Calculated properties

[HSE] CaCu2Si [P63/mmc] (remark: doubtful): electronic density of states near the Fermi level (within about 0.4 eV) = 0.242 states/eV per atom
[PET-MAD-S 1.6 (machine-learned potential)] La3Te2S [P-3m1], P-on-Te substitution, substitution level 1/8: substitution energy E_sub = -0.13 eV
[GGA-PBEsol] barium ruthenium zinc nitride (Ba2RuZnN) [P4/mmm], C-on-N substitution, substitution level 1/6: electronic density of states near the Fermi level (within about 0.4 eV) = 0.536 states/eV per atom
[r²SCAN] Ba5Sn2Bi intermetallic [Fmmm], P-on-Bi substitution, substitution level 1/4: unit-cell edge length a = 12.87 Å, cell parameter along the b axis = 12.89 Å, c lattice constant = 16.64 Å, average of the 10 shortest interatomic distances from the doping site = 3.814 Å, ΔV_atom/V_atom = -1.657 %
[MACE-MPA-0 (machine-learned potential)] CsRbNp2Cu2S6 [Amm2]: volume = 26.3 Å³ per atom
[GGA-PBEsol] CoPd3Ni4 [C2/m], Zn substituting for Co, 1 in 4: electronic density of states near the Fermi level (within about 0.4 eV) = 1.327 states/eV per atom, electron spin polarization in an energy window around EF = -59.42 %, M_tot per cell = 19.5 Bohr magnetons, max. atomic spin moment ms = 2.010 Bohr magnetons
[GGA-PBEsol] TaTiCo5Ru [Pmm2]: computed E_gap = 0.00 eV
[r²SCAN] strontium indium oxide (Sr3InO) [Pm-3m], neutral vacancy on the O sublattice, calculated in a cell of 40 atoms: electronic density of states near the Fermi level (within about 0.4 eV) = 0.659 states/eV per atom
[r²SCAN+SOC] AgCu2SbSe4 [I-42m], Mg-on-Ag substitution, substitution level 1/4: electronic density of states near the Fermi level (within about 0.4 eV) = 0.272 states/eV per atom
[HSE] Sr6Te5Se [C2/m]: computed E_gap = 2.52 eV
[GGA-PBEsol] vanadium cobalt silicide (VCoSi) [P-62m]: electronic density of states near the Fermi level (within about 0.4 eV) = 1.089 states/eV per atom, electron spin polarization in an energy window around EF = 0.44 %, max. atomic spin moment ms = 0.053 Bohr magnetons
[r²SCAN] CeMnNi4 intermetallic [F-43m], La-on-Ce substitution, substitution level 1/4: substitution energy E_sub = 0.64 eV
[r²SCAN] ScAlNb2O8 [Cm], neutral Nb interstitial, 36-atom cell, from the pure elements: defect formation energy = 2.65 eV
[GGA-PBEsol] Hg2SSe [I-42d], (110) slab, 10.6 Å thick film: ionization potential (IP) = 5.36 eV
[r²SCAN] Hg3Zn12S3As2Se10 [Cm], far pair: computed largest eigenvalue gap in the neighborhood of the Fermi level = 0.929 eV, computed energy separation between the highest filled and lowest empty states = 0.000 eV
[HSE] Ca3Zn2Cd2 [Immm]: volume = 27.1 Å³ per atom